Within PBEsol + non-self-consistent spin-orbit coupling on rescaled r2SCAN geometries, a free-standing 0.65 nm thick (0001) film of Os (P63/mmc) (3 atomic layers, with 7.7 H atoms/nm² adsorbed in an ordered layer on the top face) is found to have a Fermi-level DOS normalized per conductor atom of 0.759 states/(eV atom).

A free-standing 0.98 nm diameter [100] nanowire of Rh (Fm-3m) (21 atoms per repeat) was studied in RPBE on rescaled r2SCAN geometries (remark: functionals differ widely on its moments), where its Fermi-level DOS per atom equals 1.91 states/(eV atom).

A free-standing 0.22 nm thick (110) film of Os2Al3 (I4/mmm) (1 atomic layer) was studied in r²SCAN (remark: magnetic here, unlike the bulk, perhaps spuriously), where its Fermi-level DOS per atom equals 0.542 states/(eV atom).

Within RPBE on rescaled r2SCAN geometries, a freestanding 0.85-nm-thick (110)-oriented thin film of cubic AuAl2 (Fm-3m) (4 atomic layers) is found to have a Fermi-level DOS per atom of 0.459 states/(eV atom).

Randomly distributed Mg_Al substitutional defects in cubic NiAl (Pm-3m) (25.0 per 100 lattice sites, or 50% of the Al sites) was studied in GGA-PBEsol, where its Fermi-level DOS per atom equals 0.50 states/(eV atom).

A free-standing 0.47 nm diameter [100] nanowire of Al3Hf (I4/mmm) (D022 structure, 4 atoms per repeat, as Al3Hf) was studied in RPBE on rescaled r2SCAN geometries (remark: functionals differ widely on its moments; another spin state competes), where its Fermi-level DOS per atom equals 1.62 states/(eV atom).

Randomly distributed Cl_Si substitutional defects in orthorhombic RhSi (Pnma) (6.0 per 100 lattice sites, or 12% of the Si sites) was studied in LDA on PBEsol geometries (remark: a cell changed shape, which a film might not allow), where its Fermi-level DOS per atom equals 0.32 states/(eV atom).

Within GGA-PBEsol, randomly distributed Pd_Ta substitutional defects in cubic Ta (Im-3m) (3.0 per 100 lattice sites) is found to have a Fermi-level DOS per atom of 1.1 states/(eV atom).